First-principles data

The band of the O-H stretch of hydrogen-bonded OH bonded to Si (3 modes per cell) at the reacting site after the step O-H* + HfCl4 → O-HfCl3* + HCl on α-quartz SiO2(0001) with 9.7 geminal silanols per nm² (1.4 nm² cell) was studied in DFT (PBEsol) (remark: such values missed their lab check in r2SCAN+rVV10; the product may have lower forms), where its mean harmonic wavenumber weighted by IR intensity equals 3066 cm-1.
Within DFT (PBEsol), the band of the O-H stretch of weakly hydrogen-bonded OH bonded to two Zn (one mode per cell) at the reacting site after the step O-H* + O-MoO2Cl* → (O)2MoO2* + HCl (earlier: MoO2Cl2 binds at O-H and loses Cl as HCl) on a-InGaZnO4 with 6.9 surface OH sites per nm² (simulation cell of 1.2 nm²) (remark: such values missed their lab check in r2SCAN+rVV10; one small patch, and a learned potential made the glass; the product may have lower forms) is found to have a harmonic frequency of 3645 cm-1.
A nitrogen–oxygen defect pair (N_Ge–O_i) in diamond-cubic Ge in Fd-3m (at the measured lattice, charge +1, Cs symmetry, local vibrational mode: the 2nd highest of 5) was studied in HSE06 hybrid DFT, where its ω_harm (64-site cell, 1 k-point) equals 529 cm-1.
Within rev-vdW-DF2, the band of the free S-H stretch of hydrogen-bonded SH2 bonded to Zn (one mode per cell) at the reacting site after the step S-H* + HfCl4 → S-HfCl3* + HCl on zinc-blende ZnS(110), with one H2S for each top Zn, a third of them split into SH and H (1.2 nm² cell) (remark: the product may have lower forms) is found to have a harmonic frequency of 2512 cm-1.
Within HSE06 at r2SCAN's lattice, a hafnium–silicon defect pair (Hf_Ge–Si_Ge) in α-quartz GeO2 in P3_121 (charge 0, C1 symmetry, local vibrational mode: the highest of 9) (remark: its lab check passed, but had no case like this; may lie within the host's longitudinal optical band) is found to have a harmonic vibrational frequency of 1063 cm-1.
Within rev-vdW-DF2, the band of the umbrella of CH3 bonded to Al (one mode per cell) at the reacting site after the step AlMe3 → AlMe2* + Me* on Ru(0001), with a quarter layer of O in hcp hollows (2×2) (simulation cell of 1.0 nm²) (remark: such values missed their lab check in r2SCAN+rVV10; the product may have lower forms) is found to have a harmonic frequency of 1170 cm-1.
Within rev-vdW-DF2, the band of the antisymmetric N-H stretch of hydrogen-bonded NH2 bonded to Hf and Si (one mode per cell) at the reacting site before the step N-H* + N-HfCl3* → (N)2HfCl2* + HCl (earlier: HfCl4 binds at N-H and loses Cl as HCl) on β-Si3N4(0001) (NH2: 6.0 nm⁻², NH: 6.0 nm⁻²) (simulation cell of 1.5 nm²) (remark: such values missed their lab check in r2SCAN+rVV10) is found to have a harmonic frequency of 3352 cm-1.
The band of the bend of CH bonded to two C and two Mo (mixed with the C-C stretch of CH bonded to two C and Mo; the highest in wavenumber of 7 such; one mode per cell) at the reacting site before the step C5H5* + H* → CpH (earlier: CpH dissociates at a bond to H) on bare molybdenum (110) substrate (simulation cell of 1.1 nm²) was studied in r2SCAN+rVV10 (remark: such values missed their lab check in r2SCAN+rVV10), where its harmonic frequency equals 1357 cm-1 and its harmonic frequency with H replaced by D equals 1233 cm-1.
A gallium–silicon defect pair (Ga_Si–Si_C) in 4H-SiC (4H polytype, charge 0, Cs symmetry, local vibrational mode: the highest of 2, in a phonon gap) was studied in PBEsol at r2SCAN's lattice (remark: its lab check passed, but had no case like this), where its harmonic vibrational frequency equals 654 cm-1.
Within PBEsol at r2SCAN's lattice, a silicon–hydrogen defect pair (Si_Y–H_i) in C-type Y2O3 (charge +2, C1 symmetry, local vibrational mode: the 2nd highest of 7, a bend or wag of H across its bond to O) is found to have a harmonic vibrational frequency of 983 cm-1.
Within DFT (PBEsol), the band of the O-H stretch of weakly hydrogen-bonded OH bonded to two Hf (one mode per cell) at the reacting site before the step O-H* + O-MoO2Cl* → (O)2MoO2* + HCl (earlier: MoO2Cl2 binds at O-H and loses Cl as HCl) on HfO2(001) (monoclinic, hydroxylated, 7.6 bridging OH/nm²) (simulation cell of 1.1 nm²) (remark: such values missed their lab check in r2SCAN+rVV10) is found to have a harmonic frequency of 3565 cm-1.
Within DFT (PBEsol), the band of the bend of CH bonded to two C and W (mixed with the C-C stretch of CH bonded to two C and W; bend of CH bonded to two C and two W; the 3rd highest in wavenumber of 7 such; one mode per cell) at the reacting site after the step aniline → NHPh* + H* (aniline dissociates at a bond to H) on bare W(110) (1.1 nm² cell) (remark: such values missed their lab check in r2SCAN+rVV10; the product may have lower forms) is found to have a harmonic frequency of 1037 cm-1.
The band of the skeletal bend at Si bonded to C, two O and Si (mixed with the Si-Si stretch of Si bonded to C, two O and Si; the highest in wavenumber of 3 such; one mode per cell) at the reacting site after the step Si-H* + SiPh(OMe)3 → Si-SiPh(OMe)2* + MeOH on H-passivated Si(100)-2×1 surface made up of H–Si–Si–H dimers (simulation cell of 1.2 nm²) was studied in DFT (PBEsol) (remark: the product may have lower forms), where its harmonic frequency equals 525 cm-1.
Within DFT (PBEsol), the band of the antisymmetric C-H stretch of CH3 bonded to Si (the lower in wavenumber of 2 such; 4 modes per cell) at the reacting site after the step SiMe3(NMe2) → SiMe3* + NMe2* on bare aluminum (111) substrate (simulation cell of 1.1 nm²) (remark: such values missed their lab check in r2SCAN+rVV10; the product may have lower forms) is found to have a mean harmonic wavenumber weighted by IR intensity of 3011 cm-1.
The band of the antisymmetric deformation of CH3 bonded to N (3 modes per cell) at the reacting site after the step SiMe3(NMe2) → SiMe3* + NMe2* on pristine InP(110) (simulation cell of 1.5 nm²) was studied in r2SCAN+rVV10 (remark: the product may have lower forms), where its mean harmonic wavenumber weighted by IR intensity equals 1487 cm-1 and its harmonic frequency with H replaced by D equals 1072 cm-1.
Within r2SCAN meta-GGA, P on N's site next to interstitial F in wurtzite GaN in P63mc (charge +3, C1 symmetry, local vibrational mode: the 2nd highest of 5, in a phonon gap) (remark: its lab check passed, but had no case like this; the structure may be metastable in r2SCAN) is found to have a harmonic vibrational frequency of 482 cm-1.
An indium–nitrogen defect pair (In_Sn–N_O) in rutile SnO2 in P4_2/mnm (charge +3, C1 symmetry, local vibrational mode: the 2nd highest of 2 found about its light atoms, an asymmetric O-N-O stretch) was studied in RPBE at r2SCAN's lattice (remark: its lab check passed, but had no case like this), where its harmonic vibrational frequency equals 839 cm-1.
A nitrogen–vacancy defect pair (N_O–V_O) in rhombohedral LaAlO3 (charge +3, C1 symmetry, local vibrational mode: the only one found about its light atoms, mainly a stretch of Al-N) was studied in HSE06 at r2SCAN's lattice (remark: its lab check passed, but had no case like this; may lie within the host's longitudinal optical band), where its harmonic vibrational frequency equals 801 cm-1.
The band of the bend of SiH bonded to two Ge and Si (mixed with the bend of SiH bonded to three Ge; the higher in wavenumber of 2 such; one mode per cell) at the reacting site before the step H* + H* → H2(g) (at neighbouring atoms of two dimers in one row (Si-H and Si-H)) on otherwise clean Si0.25Ge0.75(001)-2×1 (simulation cell of 2.5 nm²) was studied in r2SCAN+rVV10, where its harmonic frequency equals 614 cm-1 and its harmonic frequency with H replaced by D equals 451 cm-1.
A nitrogen–tellurium defect pair (N_As–Te_As) in zinc-blende GaAs in F-43m (charge +1, Cs symmetry, local vibrational mode: the 2nd highest of 3) was studied in r2SCAN meta-GGA, where its harmonic vibrational frequency equals 444 cm-1, its ω_harm (64-site cell, 1 k-point) equals 449 cm-1 and its ν̃_harm (¹⁴N → ¹⁵N at the defect's N) equals 430 cm-1.
The band of the antisymmetric deformation of CH3 bonded to C (2 modes per cell) at the reacting site before the step Et* + H* → C2H6 (earlier: C2H6 dissociates at a bond to H) on bare iridium (111) substrate (simulation cell of 1.0 nm²) was studied in rev-vdW-DF2 (remark: such values missed their lab check in r2SCAN+rVV10), where its mean harmonic wavenumber weighted by IR intensity equals 1394 cm-1.
Within r2SCAN+rVV10, a loss peak (mostly the umbrella of CH3 bonded to Si) in the infrared difference spectrum (after less before, reacting groups only, field normal to the surface, 20 cm-1 line width) of the step O-SiMe3* + Al2Me6 → O-Al2Me5* + SiMe4 (earlier: SiMe3(NMe2) binds at O-H and loses NMe2 as HNMe2) on hydroxyl-covered (0001) face of alpha-Al2O3 with 15.3 bridged OH groups/nm² (simulation cell of 1.4 nm²) (remark: such values missed their lab check in r2SCAN+rVV10; the product may have lower forms) is found to have a harmonic frequency of 1256 cm-1.
Mg on Ga's site next to N on O's site in beta-Ga2O3 in C2/m (charge +3, at a 6-fold site of Ga and a 3-fold site of O, C1 symmetry, local vibrational mode: the 2nd highest of 2, an asymmetric O-N-O stretch) was studied in r2SCAN meta-GGA (remark: its lab check passed, but had no case like this), where its harmonic vibrational frequency equals 961 cm-1 and its ν̃_harm (¹⁴N → ¹⁵N at the defect's N) equals 940 cm-1.
Within RPBE, a carbon–titanium defect pair (C_S–Ti_Mo) in 2H-MoS2 (2H polytype, at the measured lattice, charge 0, Cs symmetry, local vibrational mode: the highest of 3) is found to have a harmonic vibrational frequency of 653 cm-1.